Simulation summary

According to ωB97M-V//PBE0-D3(BJ), the gas-phase reaction WCl5(NHMe) → WCl5 + NHMe (remark: not checked against measurements; unsure, as CCSD(T) disagrees; spin-orbit coupling is treated only roughly) has a DH_298 (bond dissociation enthalpy) of 193.7 kJ/mol, a reaction Gibbs energy, ΔrG, at T = 298 K and p = 1 bar of 144 kJ/mol, a reaction Gibbs energy, ΔrG, at T = 500 K and p = 1 bar of 111 kJ/mol and a reaction Gibbs energy, ΔrG, at T = 700 K and p = 1 bar of 77 kJ/mol.
According to DFT-r2SCAN, diffusion of the pair of substitutional Ge and a vacancy on Si sites along the Σ7 (321)[-111] symmetric tilt grain boundary in diamond-cubic Si (charge 0) (remark: not checked against measurements) has a ΔEm ([-111]) of 2.80 eV, a ΔEm ([1-45]) of 2.80 eV, a lowest activation energy for migration along the boundary minus that in the bulk of 2.28 eV and a migration barrier in the easiest direction minus the bulk's, plus the segregation energy of -0.77 eV.
At the PBE0-D3(BJ) on r²SCAN+rVV10 geometries level, one triplet O2 molecule in hydrogenated amorphous silicon carbonitride (SiCN:H) with 39% H (modelled as Si36N22C28H54) (at one cell's lowest site, centred 2.31 Å from the nearest atom of the undisturbed glass, closest contact O to H 2.39 Å) (remark: not checked against measurements; the glass is a bond-switching model; the search can miss sites where the gas takes an electron or reacts) shows a binding energy of the dissolved species in the host (free gas as zero, negative if bound) of -0.10 eV.
At the harmonic transition-state theory on rev-vdW-DF2 level, H2O* + O* → 2 OH* on the Co(0001) surface (remark: this method missed its lab check on barriers) shows a log10(k_rev/s⁻¹) at 300 °C, per site at unit coverages of 8.1.
According to DFT-r2SCAN, an O atom (bonded to 1 In and 2 Ga; 3.15 Å from the defect) at interstitial H (charge -1; as a hydroxyl; nearest metals In at 2.6 Å, In at 2.6 Å, In at 3.2 Å, Ga at 3.3 Å and Zn at 3.7 Å) in non-crystalline In–Ga–Zn oxide with [In]:[Ga]:[Zn] = 3:1:1 (remark: such values missed their lab check; a learned potential made the glass; metals trap two of the electrons, and in HSE06 such forms are almost never as stable as charge +1) has a ¹⁷O QCC (C_Q) of 4.63 MHz and a ηQ of 0.62.
At the r²SCAN+rVV10 level, MoCl5 adsorbed on a full inhibitor layer of pivalic acid (bound by tBuCOOH + OH* → C5H9O2* + H2O; 2.8 per nm²), less one molecule per cell, on OH-terminated amorphous SiO2 (4.1 OH nm⁻²) (1.45 nm² cell) (remark: one patch of a glass that a learned potential made; the slab has a lower form) shows a d_min(Cl_molecule–H_surface) of 2.19 Å, a shortest distance from the molecule's Mo to an inhibitor's O of 2.13 Å, a height of the precursor Mo atom above the topmost heavy atom of the undisturbed layer of -1.3 Å and a net molecular charge in the adsorbed state (Bader partitioning) of -0.09 e.
At the B2GP-PLYP-D3(BJ)//ωB97X-D3(BJ) level, gaseous PH2(NCO) (name: (isocyanato)phosphine) (remark: not checked against measurements) shows a vertical ionization energy of 9.86 eV, an IE_ad of 9.22 eV, an adiabatic electron affinity EA_ad (anion fragments into a weakly bound complex) of 0.26 eV and a VDE (fragmented anion, loosely held together) of 2.72 eV.
At the ωB97M-V//ωB97X-D3(BJ) level, the reaction ZrF2Cl2(g) → ZrF2Cl(g) + Cl(g) (remark: not checked against measurements) shows a D_0 of 4.99 eV.
At the DFT-r2SCAN level, substitutional vanadium on the hafnium site in baddeleyite-type hafnium(IV) oxide (net spin 1 μB at charge 0 and 2 μB at charge -1) (remark: the host also self-traps holes; such energies were too low in their lab check) shows an Eem^vert (h⁺ capture, initial q = -1) of 1.13 eV and a vertical excitation energy from the VBM to the defect level, initial charge state 0 of 3.12 eV.
According to DFT-r2SCAN, an In atom (with a share of the trapped electrons; neighbours O at 2.19, 2.20 and 2.22 Å; nearest metal In at 2.98 Å; 2.71 Å from the defect) at interstitial H (charge -1; as a hydroxyl; nearest metals Zn at 2.5 Å, Ga at 2.6 Å, In at 2.7 Å, Zn at 2.8 Å and Ga at 3.0 Å) in a-InGaZnO4 (low density, 5.53 g/cc) (remark: a learned potential made the glass; the structure isn't a minimum in HSE06; metals trap two of the electrons, and in HSE06 such forms are almost never as stable as charge +1; includes a lasting rearrangement of the glass) has a sphere-projected s population difference for the same atom (defective minus defect-free) of 0.21.
According to r²SCAN ΔSCF on r²SCAN+rVV10 geometries, an In atom (bonded to 6 N) of gaseous tris(N,N'-diisopropylformamidinato)indium (In(iPr-fmd)3) (isolated molecule) (remark: its lab check passed, but lacked some of these elements) has a XPS chemical shift of In 3d5/2 referenced to In bound to 3 C in gaseous In(CH3)3 of -1.28 eV, an initial-state part of the In 3d5/2 shift (relative to In bonded to 3 C in gaseous InMe3) of -0.80 eV and a final-state (screening) part of the In 3d5/2 shift (relative to In bonded to 3 C in gaseous InMe3) of -0.48 eV.
According to HSE06 on r²SCAN geometries, an O vacancy (charge +1; the missing O was bonded to 3 In and 1 Ga; nearest metals In at 2.0 Å, In at 2.2 Å, In at 2.3 Å, Ga at 2.9 Å and Zn at 3.2 Å) in non-crystalline In–Ga–Zn oxide with [In]:[Ga]:[Zn] = 3:1:2 (remark: not checked against measurements; a learned potential made the glass; this form is never the stable one in HSE06) has an overall ESR hyperfine broadening from In, Ga and H nuclei (standard deviation σ) of 299.4 mT, an RMS field spread σB of the whole In, Ga and H EPR hyperfine pattern about its center of gravity (largest single-nucleus contribution excluded) of 107.9 mT and an unpaired-spin participation ratio relative to the cell size (about 170 atoms) of 0.051.
According to rev-vdW-DF2, CCO* → C2* + O* on Ru(0001) with 13.8 × 10¹⁴ O atoms/cm² present beforehand (1.02 nm² cell) (remark: this method missed its lab check on clean surfaces' barriers) has an intrinsic activation energy of the surface step, from the adsorbed reactant of 4.44 eV, an Ea,rev (from separately adsorbed products) of 0.76 eV and a ΔΔE_TS (covered − clean, each vs. gas phase) of 4.20 eV.
At the B2GP-PLYP-D3(BJ)//ωB97X-D3(BJ) level, the reaction NbOF2(g) → NbF2(g) + O(g) (remark: not checked against measurements) shows a D_0 of 7.39 eV.
At the PBE0-D3(BJ)//ωB97X-D3(BJ) level, the gas-phase dissociative ionization e⁻ + Ga(OEt)2 → Ga(OEt) + OEt⁺ (rearranged) + 2 e⁻ (remark: not checked against measurements) shows a thermodynamic threshold (T = 0 K) of 7.84 eV.
According to LDA on r²SCAN+rVV10 geometries, the 6-cation-layer brookite TiO2(010) slab in vacuum (indexed on a 9.2 × 5.4 × 5.1 Å cell, bare) (remark: not checked against measurements; these methods wrongly put other TiO2 phases below rutile) has a total energy minus that of the bulk rutile (P42/mnm) phase of 259.4 meV per cation and an energy of the bulk counterpart above bulk rutile (P42/mnm) of -31.7 meV per cation.
According to LAK on r²SCAN geometries, a Zn atom (neighbours O at 1.87, 1.89 and 2.09 Å; nearest metal Ga at 2.97 Å; 2.06 Å from the defect) at an O vacancy (charge +1; the missing O was bonded to 1 In, 1 Ga and 2 Zn; nearest metals Ga at 1.7 Å, Zn at 2.1 Å, Zn at 2.2 Å, In at 2.4 Å and Zn at 3.5 Å) in amorphous In-Ga-Zn oxide (In:Ga:Zn = 4:2:3) (remark: not checked against measurements; a learned potential made the glass; the isotropic part lacks core polarization; this form is never the stable one in HSE06) has an isotropic HFCC of ⁶⁷Zn of 7.6 MHz, a ⁶⁷Zn HFC tensor principal value of least magnitude of -0.2 MHz, a ⁶⁷Zn hyperfine coupling Ayy (intermediate-magnitude principal value) of 6.3 MHz and a principal ⁶⁷Zn hyperfine coupling constant of largest magnitude of 16.6 MHz.
According to ωB97M-V//ωB97X-D3(BJ), gas-phase cleavage of W(C6H6)(CO)2⁺ into W(CO)2 and C6H6 with charge retention on C6H6 (remark: not checked against measurements) has an E_diss at 0 K of 6.02 eV.
At the rev-vdW-DF2 level, the reaction CpH* → (Cp)* + H* on Ni/Si-terminated NiSi(111) (remark: this method missed its lab check) shows an intrinsic activation energy of the surface step, from the adsorbed reactant of 0.87 eV and a transition-state energy relative to the gas-phase reactant of -1.11 eV.
At the HSE06 on r²SCAN+rVV10 geometries level, polar o-ZrO2 with 3.12% of the cations replaced by Ba and 1.56% of the O sites left vacant as compensation (clamped to the polar phase's (001) plane at +1% biaxial strain, in its own lowest orientation, one quasi-random Zr31BaO63 cell) (remark: not checked against measurements) shows a calculated electronic band gap (counting any defect levels) of 5.30 eV.
At the r²SCAN+rVV10//rev-vdW-DF2 level, AlI(ads) on Al3Ta(110) with Al termination (remark: the same calculation in rev-vdW-DF2 missed its lab check; the surface itself rearranges; some starts fell apart, so it may be short-lived) shows a binding energy to the surface (negative if bound) of -2.00 eV and an E_f [reference phases: Al(s), HI(g), H2(g)] of -1.15 eV.
According to DFT-HSE06, an oxygen vacancy defect (v_O) in ordered Hf0.5Zr0.5O2 [Pc] (polar orthorhombic phase, Hf and Zr in alternate (001) planes, charge -1, spin 1/2, on the O site with 2 Hf and 2 Zr at a mean 2.19 Å, about C1 symmetry, nucleus: Hf with 6 O at 2.05 to 2.21 Å, 3.26 Å from the atom with the most spin) (remark: hardly checked against measurements for such a metal; the isotropic part lacks core polarization) has an isotropic hyperfine coupling constant of ¹⁷⁷Hf of -9.52 MHz and a ¹⁷⁷Hf anisotropic hyperfine parameter b (A∥ = a + 2b) of 3.73 MHz.
According to HSE06 ΔSCF, a Zr atom (bonded to 6 O at 2.01 to 2.53 Å; 2.0 Å from the defect's centre; 3.7 Å into the orthorhombic Hf0.5Zr0.5O2 from the interface) at an O vacancy (charge 0; 3.0 Å into the orthorhombic Hf0.5Zr0.5O2 from the interface) in a stack of orthorhombic Hf0.5Zr0.5O2(100) film on an amorphous SiO2 substrate (remark: atoms' shifts narrowly missed their lab check; one small model of the interface; the alloy is an ordered stand-in) has a Zr 3d binding energy shift with respect to the same atom without the defect of -1.35 eV.
At the rev-vdW-DF2 level, beta-PdZn [P4/mmm] (remark: not checked against measurements; counts from a falsely ferromagnetic state of an element) shows a heat of formation of -0.57 eV atom⁻¹.